Simulation summary

Cs<sub>2</sub>Th(NO<sub>3</sub>)<sub>6</sub> [P2<sub>1</sub>/c] by r²SCAN => Cs 5p electron count per atom (filled states) 6.0, occupied Cs 5p band center relative to the valence band maximum -5.22 eV, Th 6d electron count per atom (filled states) 1.4, occupied Th 6d band center relative to the valence band maximum -4.09 eV, Th 5f electron count per atom (filled states) 0.6, occupied Th 5f band center relative to the valence band maximum -1.92 eV
praseodymium platinum iodide (Pr<sub>3</sub>PtI<sub>3</sub>) [I4<sub>1</sub>32] by r2SCAN+rVV10 => Pr 5d electron count per atom (filled states) 2.2, occupied Pr 5d band center relative to the Fermi level -2.60 eV, Pt 5d electron count per atom (filled states) 8.8, occupied Pt 5d band center relative to the Fermi level -3.74 eV, I 5p electron count per atom (filled states) 5.3, occupied I 5p band center relative to the Fermi level -4.52 eV
NdCu4P2 [Pnnm, no. 58] by r²SCAN => Nd 5d electron count per atom (filled states) 2.5, occupied Nd 5d band center relative to the Fermi level -3.53 eV, Cu 3d electron count per atom (filled states) 9.7, occupied Cu 3d band center relative to the Fermi level -3.49 eV, P 3p electron count per atom (filled states) 4.1, occupied P 3p band center relative to the Fermi level -4.36 eV
Sr<sub>3</sub>NI<sub>3</sub> [C2/m] by r2SCAN+rVV10 => N 2p electron count per atom (filled states) 4.9, occupied N 2p band center relative to the valence band maximum -0.17 eV, I 5p electron count per atom (filled states) 5.7, occupied I 5p band center relative to the valence band maximum -3.18 eV
intermetallic Sr<sub>3</sub>Au<sub>2</sub>Al<sub>9</sub> [Immm] by r²SCAN => Au 5d electron count per atom (filled states) 9.6, occupied Au 5d band center relative to the Fermi level -5.60 eV, Al 3p electron count per atom (filled states) 2.4, occupied Al 3p band center relative to the Fermi level -2.88 eV
SrMgPd [P4/nmm] by r²SCAN => Pd 4d electron count per atom (filled states) 9.7, occupied Pd 4d band center relative to the Fermi level -2.97 eV
Os2OCl8 [C2/m] by r2SCAN+rVV10 => Os 5d electron count per atom (filled states) 5.7, occupied Os 5d band center relative to the valence band maximum -4.09 eV, O 2p electron count per atom (filled states) 4.6, occupied O 2p band center relative to the valence band maximum -5.85 eV, Cl 3p electron count per atom (filled states) 5.2, occupied Cl 3p band center relative to the valence band maximum -2.67 eV
europium molybdenum oxide (Eu<sub>2</sub>Mo<sub>4</sub>O<sub>15</sub>) [P-1] by r²SCAN => Eu 5d electron count per atom (filled states) 1.1, occupied Eu 5d band center relative to the valence band maximum -3.01 eV, Eu 4f electron count per atom (filled states) 6.1, occupied Eu 4f band center relative to the valence band maximum -0.92 eV, Mo 4d electron count per atom (filled states) 3.4, occupied Mo 4d band center relative to the valence band maximum -3.83 eV
Rb2ZnNp3O12 [C2/m] by r2SCAN+U => Rb 4p electron count per atom (filled states) 6.0, occupied Rb 4p band center relative to the valence band maximum -9.56 eV, Zn 3d electron count per atom (filled states) 9.9, occupied Zn 3d band center relative to the valence band maximum -4.51 eV, Np 6d electron count per atom (filled states) 1.7, occupied Np 6d band center relative to the valence band maximum -3.39 eV
intermetallic MgTi<sub>2</sub>Pt<sub>3</sub> [P4/mmm] by r²SCAN => Ti 3d electron count per atom (filled states) 2.8, occupied Ti 3d band center relative to the Fermi level -2.27 eV, Pt 5d electron count per atom (filled states) 9.0, occupied Pt 5d band center relative to the Fermi level -4.00 eV
vanadium molybdenum antimonide (V<sub>4</sub>MoSb<sub>4</sub>) [I4/m] by r²SCAN => Sb 5p electron count per atom (filled states) 3.5, occupied Sb 5p band center relative to the Fermi level -3.21 eV
FePd2Te2 [Ibam] by r²SCAN => Fe 3d electron count per atom (filled states) 6.6, occupied Fe 3d band center relative to the Fermi level -3.23 eV, Pd 4d electron count per atom (filled states) 9.3, occupied Pd 4d band center relative to the Fermi level -2.94 eV, Te 5s electron count per atom (filled states) 1.8, occupied Te 5s band center relative to the Fermi level -11.84 eV
manganese indium zirconium selenide (MnInZrSe<sub>3</sub>) [Cmcm] by r²SCAN => Se 4p electron count per atom (filled states) 4.6, occupied Se 4p band center relative to the Fermi level -3.90 eV
intermetallic SrRhZn [P4/nmm] by r²SCAN => Rh 4d electron count per atom (filled states) 8.9, occupied Rh 4d band center relative to the Fermi level -1.98 eV, Zn 3d electron count per atom (filled states) 10, occupied Zn 3d band center relative to the Fermi level -6.99 eV
hafnium nickel zinc antimonide (HfNi<sub>2</sub>ZnSb<sub>2</sub>) [I-42d] by r²SCAN => Sb 5s electron count per atom (filled states) 1.6, occupied Sb 5s band center relative to the Fermi level -10.58 eV, Sb 5p electron count per atom (filled states) 3.9, occupied Sb 5p band center relative to the Fermi level -4.14 eV
YGa2Al [P4/mmm] by r²SCAN => Al 3p electron count per atom (filled states) 1.8, occupied Al 3p band center relative to the Fermi level -3.43 eV
Al<sub>2</sub>GeTe<sub>4</sub> [I-4] by r2SCAN+rVV10 => Te 5p electron count per atom (filled states) 4.3, occupied Te 5p band center relative to the valence band maximum -3.10 eV
niobium nickel arsenide (NbNi<sub>7</sub>As<sub>2</sub>) [I4/mmm] by r²SCAN => As 4p electron count per atom (filled states) 3.9, occupied As 4p band center relative to the Fermi level -5.29 eV
PuB<sub>2</sub>C [R-3m] by r²SCAN => Pu 6d electron count per atom (filled states) 2.0, occupied Pu 6d band center relative to the Fermi level -4.47 eV, Pu 5f electron count per atom (filled states) 5.2, occupied Pu 5f band center relative to the Fermi level -1.13 eV, B 2p electron count per atom (filled states) 2.3, occupied B 2p band center relative to the Fermi level -4.54 eV
Pd3SnTe [Pmc21] by r²SCAN => Te 5s electron count per atom (filled states) 1.8, occupied Te 5s band center relative to the Fermi level -12.09 eV, Te 5p electron count per atom (filled states) 4.1, occupied Te 5p band center relative to the Fermi level -4.03 eV
C<sub>8</sub>H<sub>5</sub>Cl<sub>2</sub>NO<sub>2</sub>S<sub>4</sub> [P-1] by r2SCAN+rVV10 => N 2p electron count per atom (filled states) 3.5, occupied N 2p band center relative to the valence band maximum -5.41 eV, S 3p electron count per atom (filled states) 3.8, occupied S 3p band center relative to the valence band maximum -4.00 eV, Cl 3p electron count per atom (filled states) 4.9, occupied Cl 3p band center relative to the valence band maximum -4.29 eV
cesium rubidium cadmium bromide (CsRb<sub>2</sub>CdBr<sub>5</sub>) [I4/mcm] by r2SCAN+rVV10 => Cs 5p electron count per atom (filled states) 6.0, occupied Cs 5p band center relative to the valence band maximum -6.86 eV, Rb 4p electron count per atom (filled states) 6.0, occupied Rb 4p band center relative to the valence band maximum -9.50 eV, Cd 4d electron count per atom (filled states) 10, occupied Cd 4d band center relative to the valence band maximum -7.62 eV
lautarite Ca(IO<sub>3</sub>)<sub>2</sub> by r²SCAN => I 5p electron count per atom (filled states) 2.2, occupied I 5p band center relative to the valence band maximum -4.85 eV, O 2p electron count per atom (filled states) 5.0, occupied O 2p band center relative to the valence band maximum -2.11 eV
NiPdPtCu [P4mm] by r²SCAN => Cu 3d electron count per atom (filled states) 9.7, occupied Cu 3d band center relative to the Fermi level -2.37 eV